crystal; space group; functional; result
GaVO4; R-3; r2SCAN+rVV10; "density 4.14 g/cm³; energy above competing phases 116 meV/atom; cohesive energy 5.46 eV/atom"
HfIr₃La₄O₁₄(101̄4) surface; R3̄m; r²SCAN; surface energy 1.2 J/m2